1. yttrium molybdenum oxide (Y₂MoO₆) (C2/c), Zn interstitial: the study of a defect (r²SCAN, against HSE06's band edges, with one trapped carrier's self-interaction removed) defect formation energy at mid-gap under the most favorable growth conditions 0.58 eV, interstitial formation energy at mid-gap (elemental reference) -0.04 eV